First-principles data

| formula | space group | method | remark | E_onset (direct absorption, α = 1/μm) [eV] | calculated excess of the optical onset over the energy gap [eV] | E_onset (direct absorption, α = 10/μm) [eV] | direct optical absorption coefficient α at λ = 589 nm [per μm] | η_max of an ideal 0.5 μm thick solar cell (direct transitions only) [%] |
|---|---|---|---|---|---|---|---|---|
| K3Na3MgCl8 | R-3m, #166 | r2SCAN+rVV10 shifted to the HSE06 gap | - | 6.50 | 0.02 | 7.31 | 0.00 | 0.0 |
| Ba6Nd2Ti4O17 | P63/mmc, #194 | r2SCAN shifted to the HSE06 gap | 4f levels left out | 4.70 | 0.31 | 5.16 | 0.00 | 0.0 |
| Gd(SH)2Cl | P21/m, #11 | r2SCAN+rVV10 shifted to the HSE06 gap | - | 3.50 | 0.16 | 4.72 | 0.00 | 1.3 |
| NaLiGe4O9 | Pca21, #29 | r2SCAN shifted to the HSE06 gap | - | 5.20 | 0.40 | 6.11 | 0.00 | 0.0 |
| FrAl2F7 | P2/m, #10 | r2SCAN shifted to the HSE06 gap + spin-orbit coupling | - | 8.87 | 0.22 | 9.98 | 0.00 | 0.0 |
| BiB4O6(OH)3 | P-1, #2 | r2SCAN shifted to the HSE06 gap + spin-orbit coupling | - | 5.27 | 0.17 | 5.52 | 0.00 | 0.0 |
| C12H16CaCl2N4O4 | C2/c, #15 | r2SCAN+rVV10 shifted to the HSE06 gap | - | 4.88 | 0.04 | 5.00 | 0.00 | 0.0 |
| C17H18FeO | P1, #1 | r2SCAN+rVV10 shifted to the HSE06 gap | - | 3.40 | 0.04 | 5.13 | 0.00 | 0.8 |
| KCd(NO2)3 | R3, #146 | r2SCAN shifted to the HSE06 gap | - | 4.16 | 0.02 | 5.05 | 0.00 | 0.0 |
| ScI3 | R-3, #148 | r2SCAN+rVV10 shifted to the HSE06 gap | - | 3.29 | 0.25 | 3.35 | 0.00 | 2.1 |
| C2H6AlCl3Te | Pbcm, #57 | r2SCAN+rVV10 shifted to the HSE06 gap | - | 5.13 | 0.17 | 6.00 | 0.00 | 0.0 |
| C12H14Cl2N2Zn | C2/c, #15 | r2SCAN+rVV10 shifted to the HSE06 gap | - | 5.07 | 0.17 | 5.12 | 0.00 | 0.0 |
| NdAl3Br12 | P3121, #152 | r2SCAN+rVV10 shifted to the HSE06 gap | 4f levels left out | 4.64 | 0.01 | 5.60 | 0.00 | 0.0 |
| BaLa2F8 | P4/mmm, #123 | r2SCAN shifted to the HSE06 gap | - | 9.23 | 0.42 | 9.34 | 0.00 | 0.0 |
| K2GaB5O10·4H2O | C2221 | r2SCAN shifted to the HSE06 gap | - | 7.23 | 0.54 | 8.45 | 0.00 | 0.0 |
| CuSnF6 | C2/c, #15 | r2SCAN shifted to the HSE06 gap | - | 4.58 | 0.17 | 4.66 | 0.00 | 0.0 |
| Rb5TaS4F2 | Amm2, #38 | r2SCAN+rVV10 shifted to the HSE06 gap | - | 4.06 | 0.03 | 4.26 | 0.00 | 0.0 |
| Rb3Tl3MgCl8 | R-3m, #166 | r2SCAN+rVV10 shifted to the HSE06 gap | - | 4.92 | 0.12 | 5.15 | 0.00 | 0.0 |
| KCN | Cc, #9 | r2SCAN shifted to the HSE06 gap | - | 7.07 | 0.27 | 7.74 | 0.00 | 0.0 |
| C13H8ClNO4 | Cc, #9 | r2SCAN+rVV10 shifted to the HSE06 gap | - | 3.34 | 0.03 | 3.93 | 0.00 | 2.0 |
| Ca2Sb2O5 | Pnma, #62 | r2SCAN shifted to the HSE06 gap | - | 3.03 | 0.34 | 3.10 | 0.00 | 3.8 |
| P2NHF4 | P21/c | r2SCAN+rVV10 shifted to the HSE06 gap | - | 6.20 | 0.15 | 6.46 | 0.00 | 0.0 |
| Na3CeF7 | Cm, #8 | r2SCAN shifted to the HSE06 gap | - | 5.13 | 0.01 | 5.30 | 0.00 | 0.0 |
| Ge2SeS3 | Cm, #8 | r2SCAN+rVV10 shifted to the HSE06 gap | - | 3.32 | 0.66 | 3.84 | 0.00 | 2.0 |
| C4H14N2O16Se6Zn2 | P-1, #2 | r2SCAN+rVV10 shifted to the HSE06 gap | - | 5.28 | 0.07 | 5.64 | 0.00 | 0.0 |
| BaBO2(OH) | P21/c, #14 | r2SCAN shifted to the HSE06 gap | - | 6.53 | 0.76 | 7.36 | 0.00 | 0.0 |
| Tl3V5O14 | P31m, #157 | r2SCAN shifted to the HSE06 gap | - | 2.98 | 0.05 | 3.36 | 0.00 | 4.8 |
| K2ZnSnSe4 | I-42m | r2SCAN+rVV10 shifted to the HSE06 gap | - | 2.87 | 0.15 | 3.16 | 0.00 | 5.6 |
| Na2Sr3NpO6 | C2/m, #12 | r2SCAN shifted to the HSE06 gap | - | 3.93 | 0.19 | 6.07 | 0.00 | 0.1 |
| C7H5N3S2 | P21/c, #14 | r2SCAN+rVV10 shifted to the HSE06 gap | - | 2.93 | 0.12 | 3.04 | 0.00 | 5.0 |
| C24H26N6O4 | P-1, #2 | r2SCAN+rVV10 shifted to the HSE06 gap | - | 4.06 | 0.04 | 4.08 | 0.00 | 0.0 |
| C15H18O3S | P21, #4 | r2SCAN+rVV10 shifted to the HSE06 gap | - | 4.94 | 0.13 | 5.07 | 0.00 | 0.0 |